First-principles data

Calculations on a (001)-oriented surface of MnP-type PtGe (thickness t = 6.2 Å) with SCAN (remark: doubtful) yield a density of electronic states g(E) within roughly 0.2 eV on either side of the Fermi level of 0.462 states/eV per atom. With PW91, we obtain for a (001)-oriented surface of tetragonal WSi2 (thickness t = 3.9 Å) a density of electronic states g(E) within roughly 0.2 eV on either side of the Fermi level of 1.090 states/eV per atom. With DFT-LDA, we obtain for a 2D sheet of 1T-TiSe2 (4-layer-thick film) a density of electronic states g(E) within roughly 0.2 eV on either side of the Fermi level of 0.326 states/eV per atom. With r2SCAN meta-GGA, we obtain for a (010)-oriented surface of Pt3TeSSe4 [Cm, monoclinic] (thickness t = 5.7 Å) a density of electronic states g(E) within roughly 0.2 eV on either side of the Fermi level of 0.434 states/eV per atom. Calculations on a (100)-oriented surface of CaCoNiP2 [I-4m2, tetragonal] (thickness t = 7.7 Å) with PW91 yield a density of electronic states g(E) within roughly 0.2 eV on either side of the Fermi level of 0.586 states/eV per atom and a largest local spin magnetic moment μ_spin of 0.000 μ_B. With DFT (PBEsol), we obtain for a (100)-oriented surface of rutile VO2 (thickness t = 9.1 Å) a density of electronic states g(E) within roughly 0.2 eV on either side of the Fermi level of 0.392 states/eV per atom and a spin polarization around the Fermi energy of 96.24 %. With r2SCAN meta-GGA, we obtain for Pd4Se [P-42_1c, tetragonal] a density of electronic states g(E) within roughly 0.2 eV on either side of the Fermi level of 0.444 states/eV per atom. Calculations on Y2AlSi2 [Immm, orthorhombic] with revPBE yield a density of electronic states g(E) within roughly 0.2 eV on either side of the Fermi level of 0.483 states/eV per atom. With DFT (PBEsol), we obtain for a (100)-oriented surface of W2MoSi6 [C2/m, monoclinic] (thickness t = 7.8 Å) a density of electronic states g(E) within roughly 0.2 eV on either side of the Fermi level of 0.531 states/eV per atom. Calculations on TaW2Si6 [C2/m, monoclinic] with r2SCAN meta-GGA yield a density of electronic states g(E) within roughly 0.2 eV on either side of the Fermi level of 0.228 states/eV per atom. With r²SCAN+rVV10, we obtain for NiSi [Pmmn] a density of electronic states g(E) within roughly 0.2 eV on either side of the Fermi level of 0.258 states/eV per atom and a mean Fermi velocity ⟨v_F⟩ of 6.053 10⁵ m/s. With DFT (PBE), we obtain for the (100) surface of MnP-type PdSi [Pnma] (11.1 Å film) a density of electronic states g(E) within roughly 0.2 eV on either side of the Fermi level of 0.371 states/eV per atom. Calculations on SrZnAlSi2 [P3m1, trigonal] with PBE+D4 yield a density of electronic states g(E) within roughly 0.2 eV on either side of the Fermi level of 0.357 states/eV per atom. Calculations on a 2D sheet of ordered FeS0.5Se0.5 [P4mm, tetragonal] (3-layer-thick film) with DFT-LDA (remark: doubtful) yield a density of electronic states g(E) within roughly 0.2 eV on either side of the Fermi level of 0.629 states/eV per atom. Calculations on a (11-20)-oriented surface of SrMn2As2 [P-3m1, trigonal] (thickness t = 5.9 Å) with DFT (PBE) (remark: not the ground state) yield a density of electronic states g(E) within roughly 0.2 eV on either side of the Fermi level of 0.587 states/eV per atom, a spin polarization around the Fermi energy of 31.78 % and a largest local spin magnetic moment μ_spin of 3.180 μ_B. Calculations on a (110)-oriented surface of WSnTe4 [Imma, orthorhombic] (thickness t = 11.1 Å) with r²SCAN+rVV10 (remark: doubtful: the cells may differ in a second way, such as a distortion that only some of them made, so their differences needn't come from the stated change) yield a density of electronic states g(E) within roughly 0.2 eV on either side of the Fermi level of 0.334 states/eV per atom. With DFT (PBE), we obtain for a (110) film of Mo (about 9 Å thick, with W for the outermost Mo) a density of electronic states g(E) within roughly 0.2 eV on either side of the Fermi level of 0.778 states/eV per atom. With DFT (PBE), we obtain for MgLiSn [F-43m] a density of electronic states g(E) within roughly 0.2 eV on either side of the Fermi level of 0.428 states/eV per atom and a mean Fermi velocity ⟨v_F⟩ of 8.398 10⁵ m/s. With r²SCAN+D4, we obtain for Bi3Se4 [R-3m] a density of electronic states g(E) within roughly 0.2 eV on either side of the Fermi level of 0.371 states/eV per atom. With DFT (PBE), we obtain for a (110)-oriented surface of Ti2MoAl [Fm-3m, cubic] (thickness t = 8.9 Å) a density of electronic states g(E) within roughly 0.2 eV on either side of the Fermi level of 1.010 states/eV per atom. Calculations on a (110)-oriented surface of Nb [Im-3m, cubic] (thickness t = 11.7 Å) with revPBE yield a density of electronic states g(E) within roughly 0.2 eV on either side of the Fermi level of 1.432 states/eV per atom. Calculations on Cu [Fm-3m] with AM05 yield a density of electronic states g(E) within roughly 0.2 eV on either side of the Fermi level of 0.302 states/eV per atom and a mean Fermi velocity ⟨v_F⟩ of 10.77 10⁵ m/s. With r2SCAN meta-GGA, we obtain for a thin film exposing the (11-20) face of AsP (ca. 9 Å thick, outermost arsenic exchanged for silicon) a density of electronic states g(E) within roughly 0.2 eV on either side of the Fermi level of 0.495 states/eV per atom. With DFT-LDA, we obtain for the (110) surface of RuCoAl2 [P4/mmm] (6.2 Å film) a density of electronic states g(E) within roughly 0.2 eV on either side of the Fermi level of 1.065 states/eV per atom, a spin polarization around the Fermi energy of -23.86 % and a largest local spin magnetic moment μ_spin of 0.411 μ_B. Calculations on LaY [P-6m2, hexagonal] with vdW-DF-C09 yield a density of electronic states g(E) within roughly 0.2 eV on either side of the Fermi level of 1.606 states/eV per atom. With DFT-LDA, we obtain for a 2D sheet of ordered Zr0.5Ti0.5Se2 [P2/m, monoclinic] (1 ML) (remark: doubtful) a density of electronic states g(E) within roughly 0.2 eV on either side of the Fermi level of 0.181 states/eV per atom. With DFT (PBE), we obtain for the (0001) surface of hcp Ni [P63/mmc] (12.3 Å film) a density of electronic states g(E) within roughly 0.2 eV on either side of the Fermi level of 2.083 states/eV per atom, a spin polarization around the Fermi energy of -83.42 % and a largest local spin magnetic moment μ_spin of 0.661 μ_B. With PBE+rVV10L, we obtain for a (001)-oriented surface of C54-TiSi2 (thickness t = 8.6 Å) a density of electronic states g(E) within roughly 0.2 eV on either side of the Fermi level of 0.773 states/eV per atom. With r2SCAN meta-GGA, we obtain for a (110)-oriented surface of B2 YCu (thickness t = 9.7 Å) a density of electronic states g(E) within roughly 0.2 eV on either side of the Fermi level of 0.792 states/eV per atom. With r2SCAN meta-GGA, we obtain for a (10-11)-oriented surface of Ir4Cd [R-3m, rhombohedral] (thickness t = 7.1 Å) a density of electronic states g(E) within roughly 0.2 eV on either side of the Fermi level of 1.194 states/eV per atom. With DFT-LDA, we obtain for a (11-20)-oriented surface of NiAs-type NiTe [P6_3/mmc, hexagonal] (thickness t = 4.0 Å) a density of electronic states g(E) within roughly 0.2 eV on either side of the Fermi level of 1.207 states/eV per atom. Calculations on a thin film exposing the (100) face of InSb (ca. 14 Å thick, outermost antimony exchanged for arsenic) with PBE+D3(BJ) yield a density of electronic states g(E) within roughly 0.2 eV on either side of the Fermi level of 0.433 states/eV per atom.